First-principles data

Ti8V3CrIr4 (space group #221) | LAK (remark: doubtful) | mixing energy relative to Ti2CrIr and Ti2VIr in the Fm-3m structure: 3.125 meV per atom